First-principles data

HISS run on CdZn₃Si₂O₈ [R3̄m, no. 166] finished: computed band-gap energy = 5.06 eV
HSE run on Cs2LiAlCl6 [Fm-3m], on the lattice of Cs2LiScCl6 finished: computed band-gap energy = 5.25 eV
HISS run on Ga₅Al₂As₄Sb₃ [R3m, no. 160], -0.5% (101̄0) biaxial strain finished: computed band-gap energy = 0.63 eV
HISS run on MgCa₃O₄ [P4̄3m, no. 215], at the lattice parameters of MgCd₃O₄ finished: computed band-gap energy = 5.49 eV
SCAN run on Al₃P₂As [I4̄m2, no. 119], at 1 GPa finished: computed band-gap energy = 1.79 eV
HSE run on BeZn₂HgTe₄ [P4̄2m, no. 111] finished: computed band-gap energy = 1.65 eV
HISS run on Sr₂Mn₂OTe₂F₂ [I4/mmm, no. 139] finished: computed band-gap energy = 3.04 eV
HSEsol run on Cs₂PtH₆ [Fm3̄m, no. 225] finished: computed band-gap energy = 4.81 eV
GGA-PBEsol run on Nd3BaN [Pm-3m] finished: computed band-gap energy = 0.00 eV
DD-RSH-CAM run on NaLi₂VS₂Se₂ [Cmm2, no. 35] finished: computed band-gap energy = 4.61 eV
HSE run on WHfTiO6 [P1] finished: computed band-gap energy = 1.44 eV
r²SCAN run on InB₄N₅ [Imm2, no. 44], at 4.5 GPa finished: computed band-gap energy = 2.31 eV
MS1 run on Sr4As2HBr [R-3m] finished: computed band-gap energy = 1.88 eV
RS-DDH run on BeCd₃S₂Se₂ [R3m, no. 160], +1% (101̄0) biaxial strain finished: computed band-gap energy = 1.88 eV
HSE03 run on MgSc₂O [R3m, no. 160] finished: computed band-gap energy = 0.00 eV
PBEsol+DMFT run on NbVAu₂ [P4/mmm, no. 123], +1.5% (110) biaxial strain finished: computed band-gap energy = 0.00 eV
rSCAN run on LiZrRuAs [F4̄3m, no. 216] finished: computed band-gap energy = 0.90 eV
HSE run on Be₄ZnS₅ [R3m, no. 160] finished: computed band-gap energy = 3.50 eV
HSE run on HfCu4Au [F-43m] finished: computed band-gap energy = 0.00 eV
DFT-LDA run on Mg₃Hf₅Zr [Cm, no. 8] finished: computed band-gap energy = 0.00 eV
GGA-PBEsol run on Ti2Nb [I4/mmm] finished: computed band-gap energy = 0.00 eV [observed: Ti2Nb (phase not stated): band gap = 0 eV (a metal, no gap)]
DSH run on InAl₃Ga₃P₄Sb₃ [Cm, no. 8], -1.5% (001) biaxial strain finished: computed band-gap energy = 0.91 eV
HSE run on NaAgGe₂H₆ [Pm, no. 6] finished: computed band-gap energy = 2.59 eV
B3PW91 run on KNa₂Bi [Fm3̄m, no. 225], at the lattice parameters of KNa₂Sb finished: computed band-gap energy = 1.22 eV